First-principles data

[transition-state theory on rev-vdW-DF2 with r2SCAN+rVV10's prefactor] a single Ru adatom on bare GaN(10-10) (remark: the same calculation in r2SCAN+rVV10 missed its lab check on barriers): site-to-site jump frequency per path along the second-easiest direction at 25 °C = 2.2e-10 s⁻¹, site-to-site jump frequency per path along the second-easiest direction at 100 °C = 5.8e-06 s⁻¹, site-to-site jump frequency per path along the second-easiest direction at 250 °C = 0.64 s⁻¹, site-to-site jump frequency per path along the second-easiest direction at 400 °C = 400 s⁻¹
[transition-state theory on RPBE with PBEsol's prefactor] Ru/Mo(100) (single adatom) (remark: the same calculation in r2SCAN+rVV10 missed its lab check on barriers): site-to-site jump frequency per path along the second-easiest direction at 25 °C = 1.3e-06 s⁻¹, site-to-site jump frequency per path along the second-easiest direction at 100 °C = 0.0059 s⁻¹, site-to-site jump frequency per path along the second-easiest direction at 250 °C = 85 s⁻¹, site-to-site jump frequency per path along the second-easiest direction at 400 °C = 17000 s⁻¹